{"compound": "TiSn2S2Se4", "space_group": "C2/m", "system": "sheet, 2 layers", "method": "r2SCAN+D3(BJ)", "ionization potential (IP) [eV]": 6.0}
{"compound": "KBaBi", "system": "(11-20) film, about 12 Å thick, with Rb for the outermost K", "method": "r2SCAN", "ionization potential (IP) [eV]": 2.3}
{"compound": "beta-cristobalite-type GeO2", "space_group": "I-42d", "system": "(110) surface, 7.2 Å film", "method": "LDA", "ionization potential (IP) [eV]": 8.2}
{"compound": "(001) PbClBr surface", "space_group": "Pnma", "system": "13.7 Å film", "method": "r2SCAN", "ionization potential (IP) [eV]": 6.9}